[PET-OMat-S (machine-learned potential)] intermetallic Ba2Sr2RhAu (P-4m2) (remark: doubtful: the cell and its end members may not have kept one structure): ΔE_mix vs. P4/mmm Sr4RhAu and P4/mmm Ba4RhAu = 1.748 meV per atom